Computed values

Y2ScAlN4 [Pmm2]
functional: HSEsol
theoretical smallest direct gap: 1.326 eV

In6TeSe2S3 [P3m1]
functional: revPBE0
theoretical smallest direct gap: 1.387 eV